Calculated properties

Calculations on La3Mg3Co2 in C2/m with r2SCAN meta-GGA yield an average net Bader charge per La atom of 0.87 e, an average net Bader charge per Mg atom of 0.23 e and an average net Bader charge per Co atom of -1.65 e.

Calculations on Fe6NiPt12 in R-3 with r2SCAN meta-GGA yield a formation enthalpy of -0.26 eV/atom.

Calculations on SrCaZn2Bi4 in I4mm with r2SCAN+rVV10 yield a CIE 1976 lightness of 73, a CIE 1976 a* coordinate of -1, a yellowness (b*) of -12 and a C* value in CIELAB color space of 12.

Calculations on Sr4Au3Zn in Pmm2 with r2SCAN meta-GGA yield a Sr 4d partial density of states at the Fermi level per eV per Sr atom of 0.63, an Au 5d partial density of states at the Fermi level per eV per Au atom of 0.039 and a Zn 3d partial density of states at the Fermi level per eV per Zn atom of 0.005.

Calculations on BiBO3 in P2/c with r2SCAN meta-GGA yield an energy above the ground-state hull of 24 meV atom⁻¹, a cohesive energy (E_coh) of 5.36 eV/atom, a density of 6.86 g/cm^3 and a ΔH_f (incl. SOC) of -1.856 eV/atom.

With r2SCAN meta-GGA, we obtain for K3La2YO6 in C2/m a formation enthalpy of -2.91 eV/atom.

Calculations on C6H5N5 in Cc with r2SCAN+rVV10 yield an electron density-of-states effective mass of 8.5 m₀, a CB effective density of states at 300 K of 6.2e+20 cm^-3, an energy separation to the next conduction band of 0.00 eV, an effective mass of holes of 6.7 m₀, a valence-band density-of-states effective mass of 12 m₀ and a valence band effective density of states N_v at 300 K of 1.1e+21 cm^-3.

Calculations on W2O3(PO4)2 in P21/m with r2SCAN meta-GGA yield a stiffness coefficient c46 of 6.3 GPa.